## Mg2Pd in I4/mmm, at the lattice parameters of Ti2Pd
r²SCAN results
intrinsic resistivity at 300 K: 4.0 μΩ-cm

## HfW in P4/nmm
r²SCAN results
intrinsic resistivity at 300 K: 52.8 μΩ-cm

## V2TaC2 in C2/c
GGA-PBEsol results
intrinsic resistivity at 300 K: 22.8 μΩ-cm

## α-Ti in P6_3/mmc
GGA-PBEsol results
remark: doubtful
intrinsic resistivity at 300 K: 56.2 μΩ-cm
experiment: resistivity 42 μΩ cm (α hcp)

## CaZn2Ge2 in C2/m, at the lattice parameters of SrZn2Ge2
GGA-PBEsol results
remark: doubtful
intrinsic resistivity at 300 K: 55.6 μΩ-cm

## CaMg in Pm-3m
r²SCAN results
intrinsic resistivity at 300 K: 8.0 μΩ-cm

## YZn3Al4 in P4/mmm
r²SCAN results
intrinsic resistivity at 300 K: 11.9 μΩ-cm

## BaCaPt2N2 in P-4m2
r²SCAN results
remark: doubtful
intrinsic resistivity at 300 K: 5.8 μΩ-cm

## NbO in Pm-3m, -1% strain applied along the [111] axis
r²SCAN results
intrinsic resistivity at 300 K: 18.2 μΩ-cm
experiment: unstrained NbO (Pm-3m): resistivity 20 μΩ cm (300 K, approximate, NbOx with x 0.98 to 1.02)

## AgY2 in P4/mmm, at the lattice parameters of MgY2
GGA-PBEsol results
intrinsic resistivity at 300 K: 49.4 μΩ-cm

## Zr2AuAg in P4/mmm
GGA-PBEsol results
intrinsic resistivity at 300 K: 22.6 μΩ-cm

## Sc6Sn2O in P-3m1
r²SCAN results
intrinsic resistivity at 300 K: 72.4 μΩ-cm